First-principles data

According to HSE06+D3(BJ), a neutral S vacancy defect (Vac_S) (site 4 of 8) in ordered Hf₀.₈Zr₀.₂S₁.₆Te₀.₄ in P3m1 (45-atom simulation cell, with respect to the elemental phases) (remark: doubtful: it includes the strain energy of another functional's geometry) has an E_f of 4.93 eV.
According to HSE06, the neutral N interstitial (Nᵢ) in Y₂AgGe₂ in P4/mbm (30-atom simulation cell, with respect to the elemental phases) (remark: doubtful: it includes the strain energy of another functional's geometry) has an E_f of -0.86 eV.
At the PBEsol level, a neutral Co vacancy defect (Vac_Co) in W₂Ru₅Co in Amm2 (32-atom simulation cell, with respect to the elemental phases) shows an E_f of 2.82 eV.
According to r2SCAN+D3(BJ)-ATM, a neutral Se vacancy defect (Vac_Se) (site 3 of 3) in Sc₆BSe₅ in C2/m (36-atom simulation cell, with respect to the elemental phases) has an E_f of 4.56 eV.
At the PET-OMAD-S (machine-learned potential) level, a neutral Sn-on-Zr antisite (Sn_Zr) (next to 3 C) in Zr₄Sn₂CN in P3̄m1 (32-atom simulation cell, with respect to the elemental phases) shows an E_f of 3.97 eV.
According to r2SCAN+SOC, a neutral Ag vacancy defect (Vac_Ag) in Ag₂CdGeS₄ in I4̄2m (32-atom simulation cell, with respect to the elemental phases) (remark: doubtful: it includes the strain energy of another functional's geometry) has an E_f of 1.00 eV.
According to PBEsol, a neutral Pd interstitial (Pdᵢ) in YPt₂Pd in P4/mmm (32-atom simulation cell, with respect to the elemental phases) has an E_f of 2.33 eV.
At the HSE06 level, a neutral Te-on-Se antisite (Te_Se) (site 3 of 6) in NbW₃Se₆Te₂ in Pm (24-atom simulation cell, with respect to the elemental phases) (remark: doubtful: it includes the strain energy of another functional's geometry) shows an E_f of 0.62 eV.
According to MS-PBEl, a neutral Ta-on-W antisite (Ta_W) (6-fold site) in TaW₂MoAs₆ in Cm (30-atom simulation cell, with respect to the elemental phases) (remark: doubtful: it includes the strain energy of another functional's geometry) has an E_f of -0.59 eV.
According to rVV10, a neutral Se interstitial (Seᵢ) in CuAsSe₂ in Pnma (32-atom simulation cell, with respect to the elemental phases) has an E_f of 1.32 eV.
According to GAM, a neutral O interstitial in Mg3Y3Rh2Zn in P31m (27-atom cell, from the pure elements) (remark: doubtful: it includes the strain energy of another functional's geometry) has an E_f of -3.18 eV.
At the r2SCAN+SOC level, a neutral Pt vacancy defect (Vac_Pt) (next to 1 Nb and 11 Pt) in NbPt₇ in C2/m (32-atom cell, Pt-rich growth conditions) (remark: doubtful: it includes the strain energy of another functional's geometry) shows an E_f of 1.55 eV.